ωB97M-V//ωB97X-D3(BJ) run on SiH2I2 + Al(CH3)3 → SiHI2CH3 + AlH(CH3)2 (gas-phase ligand exchange) finished: ratio of the Eckart tunneling-corrected to the uncorrected rate constant for the highest TS at 100 °C = 1, ratio of the Eckart tunneling-corrected to the uncorrected rate constant for the highest TS at 200 °C = 1, ratio of the Eckart tunneling-corrected to the uncorrected rate constant for the highest TS at 300 °C = 1, ratio of the Eckart tunneling-corrected to the uncorrected rate constant for the highest TS at 400 °C = 1
ωB97M-V//ωB97X-D3(BJ) run on gas-phase ligand exchange MoH2Cp2 + SiH2I2 → MoHCp2I + SiH3I finished: ratio of the Eckart tunneling-corrected to the uncorrected rate constant for the highest TS at 100 °C = 1, ratio of the Eckart tunneling-corrected to the uncorrected rate constant for the highest TS at 200 °C = 1, ratio of the Eckart tunneling-corrected to the uncorrected rate constant for the highest TS at 300 °C = 1, ratio of the Eckart tunneling-corrected to the uncorrected rate constant for the highest TS at 400 °C = 1
ωB97M-V//ωB97X-D3(BJ) run on the gas-phase silylation Rh(CH2CHCH2)3 + SiH4 → Rh(CH2CHCH2)2(SiH3) + CH3CHCH2 finished: ratio of the Eckart tunneling-corrected to the uncorrected rate constant for the highest TS at 100 °C = 1.4, ratio of the Eckart tunneling-corrected to the uncorrected rate constant for the highest TS at 200 °C = 1.3, ratio of the Eckart tunneling-corrected to the uncorrected rate constant for the highest TS at 300 °C = 1.2, ratio of the Eckart tunneling-corrected to the uncorrected rate constant for the highest TS at 400 °C = 1.1
ωB97M-V//ωB97X-D3(BJ) run on gas-phase oxidative addition Pt(CH3)2(cod) + H2 → PtH2(CH3)2(cod), cod: 1,5-cyclooctadiene finished: ratio of the Eckart tunneling-corrected to the uncorrected rate constant for the highest TS at 100 °C = 1.4, ratio of the Eckart tunneling-corrected to the uncorrected rate constant for the highest TS at 200 °C = 1.2, ratio of the Eckart tunneling-corrected to the uncorrected rate constant for the highest TS at 300 °C = 1.2, ratio of the Eckart tunneling-corrected to the uncorrected rate constant for the highest TS at 400 °C = 1.1
ωB97M-V//ωB97X-D3(BJ) run on gas-phase reaction Hf(MeCp)2(CH3)2 + Si(NH2)4 → Hf(NHSi(NH2)3)(MeCp)2(CH3) + CH4, second reactant: a molecular model of an amino group; surface modeled: silicon nitride finished: ratio of the Eckart tunneling-corrected to the uncorrected rate constant for the highest TS at 100 °C = 4.2, ratio of the Eckart tunneling-corrected to the uncorrected rate constant for the highest TS at 200 °C = 2.3, ratio of the Eckart tunneling-corrected to the uncorrected rate constant for the highest TS at 300 °C = 1.7, ratio of the Eckart tunneling-corrected to the uncorrected rate constant for the highest TS at 400 °C = 1.5
ωB97M-V//ωB97X-D3(BJ) run on the gas-phase reaction Hf(MeCp)2(CH3)2 + cyclo[OSiH2OSiH2] → Hf(OSiH2OSiH2CH3)(MeCp)2(CH3), second reactant: a molecular model of a siloxane ring of two Si; surface modeled: silica finished: ratio of the Eckart tunneling-corrected to the uncorrected rate constant for the highest TS at 100 °C = 1, ratio of the Eckart tunneling-corrected to the uncorrected rate constant for the highest TS at 200 °C = 1, ratio of the Eckart tunneling-corrected to the uncorrected rate constant for the highest TS at 300 °C = 1, ratio of the Eckart tunneling-corrected to the uncorrected rate constant for the highest TS at 400 °C = 1
ωB97M-V//ωB97X-D3(BJ) run on gas-phase reaction MoOCl4 + cyclo[OSiH2OSiH2OSiH2OSiH2] → MoO(OSiH2OSiH2OSiH2OSiH2Cl)Cl3, second reactant: a molecular model of a siloxane ring of four Si; surface modeled: silica finished: ratio of the Eckart tunneling-corrected to the uncorrected rate constant for the highest TS at 100 °C = 1, ratio of the Eckart tunneling-corrected to the uncorrected rate constant for the highest TS at 200 °C = 1, ratio of the Eckart tunneling-corrected to the uncorrected rate constant for the highest TS at 300 °C = 1, ratio of the Eckart tunneling-corrected to the uncorrected rate constant for the highest TS at 400 °C = 1
ωB97M-V//ωB97X-D3(BJ) (ωB97X-V for some structures) run on gas-phase ligand substitution of RuCl4 with SiH3N(CH3)2, giving Ru(N(CH3)2)Cl3 and releasing SiH3Cl finished: ratio of the Eckart tunneling-corrected to the uncorrected rate constant for the highest TS at 100 °C = 1, ratio of the Eckart tunneling-corrected to the uncorrected rate constant for the highest TS at 200 °C = 1, ratio of the Eckart tunneling-corrected to the uncorrected rate constant for the highest TS at 300 °C = 1, ratio of the Eckart tunneling-corrected to the uncorrected rate constant for the highest TS at 400 °C = 1
ωB97M-V//ωB97X-D3(BJ) run on the gas-phase abstraction Zn(CH3)2 + OH → Zn(CH2)(CH3) + H2O finished: ratio of the Eckart tunneling-corrected to the uncorrected rate constant for the highest TS at 100 °C = 1, ratio of the Eckart tunneling-corrected to the uncorrected rate constant for the highest TS at 200 °C = 1, ratio of the Eckart tunneling-corrected to the uncorrected rate constant for the highest TS at 300 °C = 1, ratio of the Eckart tunneling-corrected to the uncorrected rate constant for the highest TS at 400 °C = 1
ωB97M-V//ωB97X-D3(BJ) (ωB97X-V for some structures) run on gas-phase reaction MoOCl4 + Si(NH2)(OSiH3)3 → Mo(NHSi(OSiH3)3)(OH)Cl4, second reactant: a molecular model of an amino group on oxide; surface modeled: silicon oxynitride finished: ratio of the Eckart tunneling-corrected to the uncorrected rate constant for the highest TS at 100 °C = 2.2, ratio of the Eckart tunneling-corrected to the uncorrected rate constant for the highest TS at 200 °C = 1.6, ratio of the Eckart tunneling-corrected to the uncorrected rate constant for the highest TS at 300 °C = 1.4, ratio of the Eckart tunneling-corrected to the uncorrected rate constant for the highest TS at 400 °C = 1.2
ωB97M-V//ωB97X-D3(BJ) run on gas-phase reaction HfI4 + Si(OSiH3)3 → HfI3 + SiI(OSiH3)3, second reactant: a molecular model of an E′ centre, which is a threefold Si with an unpaired electron; surface modeled: silica (remark: another of the model's groups binds in the highest saddle, which may lie too low) finished: ratio of the Eckart tunneling-corrected to the uncorrected rate constant for the highest TS at 100 °C = 1, ratio of the Eckart tunneling-corrected to the uncorrected rate constant for the highest TS at 200 °C = 1, ratio of the Eckart tunneling-corrected to the uncorrected rate constant for the highest TS at 300 °C = 1, ratio of the Eckart tunneling-corrected to the uncorrected rate constant for the highest TS at 400 °C = 1
ωB97M-V//ωB97X-D3(BJ) run on gas-phase oxidative addition Rh(C2H4)Cp + CH4 → RhH(C2H4)(CH3)Cp finished: ratio of the Eckart tunneling-corrected to the uncorrected rate constant for the highest TS at 100 °C = 1.4, ratio of the Eckart tunneling-corrected to the uncorrected rate constant for the highest TS at 200 °C = 1.3, ratio of the Eckart tunneling-corrected to the uncorrected rate constant for the highest TS at 300 °C = 1.2, ratio of the Eckart tunneling-corrected to the uncorrected rate constant for the highest TS at 400 °C = 1.1
ωB97M-V//ωB97X-D3(BJ) run on gas-phase addition pathway from OsO4 + Si2H6 to OsO2(SiH3O)2 finished: ratio of the Eckart tunneling-corrected to the uncorrected rate constant for the highest TS at 100 °C = 1.1, ratio of the Eckart tunneling-corrected to the uncorrected rate constant for the highest TS at 200 °C = 1.1, ratio of the Eckart tunneling-corrected to the uncorrected rate constant for the highest TS at 300 °C = 1.1, ratio of the Eckart tunneling-corrected to the uncorrected rate constant for the highest TS at 400 °C = 1
ωB97M-V//ωB97X-D3(BJ) run on gas-phase reaction CoCp(CO)2 + Si(OH)4 → Co(OSi(OH)3)(CO)2 + CpH, second reactant: a molecular model of a silanol, in a model with no Si-H; surface modeled: silica finished: tunneling factor κ from the Eckart model at 100 °C for the triplet pathway's highest transition state = 1, tunneling factor κ from the Eckart model at 200 °C for the triplet pathway's highest transition state = 1, tunneling factor κ from the Eckart model at 300 °C for the triplet pathway's highest transition state = 1, tunneling factor κ from the Eckart model at 400 °C for the triplet pathway's highest transition state = 1
ωB97M-V//ωB97X-D3(BJ) run on gas-phase reaction Si(CH3)3(NHSi(CH3)3) + SiF(OSiH3)3 → SiF(CH3)3 + Si(CH3)3(NHSi(OSiH3)3), second reactant: a molecular model of a fluoride; surface modeled: silica finished: ratio of the Eckart tunneling-corrected to the uncorrected rate constant for the highest TS at 100 °C = 1, ratio of the Eckart tunneling-corrected to the uncorrected rate constant for the highest TS at 200 °C = 1, ratio of the Eckart tunneling-corrected to the uncorrected rate constant for the highest TS at 300 °C = 1, ratio of the Eckart tunneling-corrected to the uncorrected rate constant for the highest TS at 400 °C = 1
ωB97M-V//ωB97X-D3(BJ) run on H + NbCl5 → HCl + NbCl4 (abstraction, gas phase) finished: ratio of the Eckart tunneling-corrected to the uncorrected rate constant for the highest TS at 100 °C = 1.9, ratio of the Eckart tunneling-corrected to the uncorrected rate constant for the highest TS at 200 °C = 1.5, ratio of the Eckart tunneling-corrected to the uncorrected rate constant for the highest TS at 300 °C = 1.3, ratio of the Eckart tunneling-corrected to the uncorrected rate constant for the highest TS at 400 °C = 1.2
ωB97M-V//ωB97X-D3(BJ) run on SiHCl3 + SiH2Cl2 → SiCl4 + SiH3Cl (gas-phase ligand exchange) finished: ratio of the Eckart tunneling-corrected to the uncorrected rate constant for the highest TS at 100 °C = 1, ratio of the Eckart tunneling-corrected to the uncorrected rate constant for the highest TS at 200 °C = 1, ratio of the Eckart tunneling-corrected to the uncorrected rate constant for the highest TS at 300 °C = 1, ratio of the Eckart tunneling-corrected to the uncorrected rate constant for the highest TS at 400 °C = 1
ωB97M-V//ωB97X-D3(BJ) run on formation of TaCl4 and CH3Cl from TaCl5 and CH3 via gas-phase abstraction finished: ratio of the Eckart tunneling-corrected to the uncorrected rate constant for the highest TS at 100 °C = 1.3, ratio of the Eckart tunneling-corrected to the uncorrected rate constant for the highest TS at 200 °C = 1.2, ratio of the Eckart tunneling-corrected to the uncorrected rate constant for the highest TS at 300 °C = 1.1, ratio of the Eckart tunneling-corrected to the uncorrected rate constant for the highest TS at 400 °C = 1.1
ωB97M-V//ωB97X-D3(BJ) run on protonolysis reaction WF6(g) + N2H4(g) → W(NH2NH)F5(g) + HF(g) finished: ratio of the Eckart tunneling-corrected to the uncorrected rate constant for the highest TS at 100 °C = 1, ratio of the Eckart tunneling-corrected to the uncorrected rate constant for the highest TS at 200 °C = 1, ratio of the Eckart tunneling-corrected to the uncorrected rate constant for the highest TS at 300 °C = 1, ratio of the Eckart tunneling-corrected to the uncorrected rate constant for the highest TS at 400 °C = 1
ωB97M-V//ωB97X-D3(BJ) run on the gas-phase addition MoO2F2 + HCHO → Mo(HCOO)(OH)F2 finished: Eckart transmission coefficient at 100 °C for the highest-energy transition state of the singlet path = 19, Eckart transmission coefficient at 200 °C for the highest-energy transition state of the singlet path = 4.1, Eckart transmission coefficient at 300 °C for the highest-energy transition state of the singlet path = 2.4, Eckart transmission coefficient at 400 °C for the highest-energy transition state of the singlet path = 1.8
ωB97M-V//ωB97X-D3(BJ) run on the gas-phase insertion PtCl2(CO)2 + SiF2 → Pt(SiClF2)Cl(CO)2 finished: ratio of the Eckart tunneling-corrected to the uncorrected rate constant for the highest TS at 100 °C = 1, ratio of the Eckart tunneling-corrected to the uncorrected rate constant for the highest TS at 200 °C = 1, ratio of the Eckart tunneling-corrected to the uncorrected rate constant for the highest TS at 300 °C = 1, ratio of the Eckart tunneling-corrected to the uncorrected rate constant for the highest TS at 400 °C = 1
ωB97M-V//ωB97X-D3(BJ) run on bimolecular oxidative-addition reaction between Ir(CH2CHCH2)(CO)3(g) and SiH2Cl2(g) producing Ir(CH2CHCH2)(SiH2Cl)Cl(CO)3(g) finished: ratio of the Eckart tunneling-corrected to the uncorrected rate constant for the highest TS at 100 °C = 1, ratio of the Eckart tunneling-corrected to the uncorrected rate constant for the highest TS at 200 °C = 1, ratio of the Eckart tunneling-corrected to the uncorrected rate constant for the highest TS at 300 °C = 1, ratio of the Eckart tunneling-corrected to the uncorrected rate constant for the highest TS at 400 °C = 1
ωB97M-V//ωB97X-D3(BJ) run on gas-phase ligand exchange Pt(CH3)3Cp + AlH3 → PtH(CH3)3 + AlH2Cp finished: ratio of the Eckart tunneling-corrected to the uncorrected rate constant for the highest TS at 100 °C = 1, ratio of the Eckart tunneling-corrected to the uncorrected rate constant for the highest TS at 200 °C = 1, ratio of the Eckart tunneling-corrected to the uncorrected rate constant for the highest TS at 300 °C = 1, ratio of the Eckart tunneling-corrected to the uncorrected rate constant for the highest TS at 400 °C = 1
ωB97M-V//ωB97X-D3(BJ) run on gas-phase ligand substitution of WCl5 with SiH3N(CH3)2, giving W(N(CH3)2)Cl4 and releasing SiH3Cl finished: ratio of the Eckart tunneling-corrected to the uncorrected rate constant for the highest TS at 100 °C = 1, ratio of the Eckart tunneling-corrected to the uncorrected rate constant for the highest TS at 200 °C = 1, ratio of the Eckart tunneling-corrected to the uncorrected rate constant for the highest TS at 300 °C = 1, ratio of the Eckart tunneling-corrected to the uncorrected rate constant for the highest TS at 400 °C = 1